Calculations on GB diffusion of Y in the Σ5 (210)[001] symmetric tilt GB of fcc Rh with RPBE (remark: the same calculation in r2SCAN missed its lab check) yield an activation energy for diffusion along [001] (including any defect formation energy) of 2.50 eV.
With GGA-PBEsol, we obtain for bulk diffusion of Cl in fcc Ir (remark: the same calculation in r2SCAN missed its lab check) an Arrhenius activation energy for diffusion, including any point-defect formation term of 3.47 eV.
Calculations on Zn diffusion along the (10-11)[1-210] symmetric tilt grain boundary in hcp Ru with r²SCAN (remark: this method missed its lab check) yield an activation energy for diffusion along [1-210] (including any defect formation energy) of 3.80 eV, an activation energy for diffusion along [10-1-2] (including any defect formation energy) of 4.47 eV, an activation energy in the easiest direction minus the bulk value of -0.91 eV and a Qgb,min − Q_bulk + E_seg of -1.46 eV.